The (11-20) surface of ordered K0.5Na0.5CuTe (#164) (8.8 Å film) was studied in SCAN+rVV10 (remark: doubtful: it includes the strain energy of another functional's geometry), where its γ_surf equals 0.5 J m-2.

Neutral V_{Y} in YPt2Zn (#123) (32-atom cell, from the pure elements) was studied in DFT (r2SCAN) (remark: doubtful: it includes the strain energy of another functional's geometry), where its defect formation enthalpy ΔH_f equals 3.7 eV.

The (11-20) surface of Ga2Al2NP3 (#160) (9.2 Å film) was studied in DFT-LDA, where its calculated minimum direct band gap equals 1.265 eV.

Within optPBE-vdW, neutral Sr_{i} in SrHf3N4 (#194) (48-atom cell) is found to have a DOS within ~0.4 eV of E_F of 0.227 states/eV per atom.

Within hybrid DFT (HSE06), Ge13Si (R3) is found to have a calculated largest E_g near the Fermi energy of 0.860 eV and a calculated gap between the highest occupied and lowest unoccupied levels of 0.860 eV.

Within mBEEF, Cr2Pd3Pt5 (#6) (remark: not the ground state) is found to have a net magnetization of 0.6 μ_B/atom.

Within DFT-LDA, the (100) surface of ordered Cd0.6Zn0.4Se0.4Te0.6 (#44) (8.7 Å film) is found to have a calculated VBM–CBM gap of 1.2 eV.

P_{As} (site 3 of 3) in Ba2Au3CuAs4 (#21) (1 in 12) was studied in PET-MAD-S 1.6 (machine-learned potential), where its ΔE_sub equals -0.1 eV.